Calculated properties

At the r2SCAN meta-GGA level, Au<sub>2</sub>AgCu<sub>2</sub>In<sub>2</sub> (No. 12) shows an In-site bond length averaged over the 13 nearest neighbours of 2.963 angstrom.